Computed values

cubic GaInTi₆Se (F-43m, no. 216) / vdW-DF-cx (remark: doubtful: it includes the strain energy of another functional's geometry) / mixing energy relative to Ti₆Ga₂Se and Ti₆In₂Se in the Fm-3m structure 5.243 meV per atom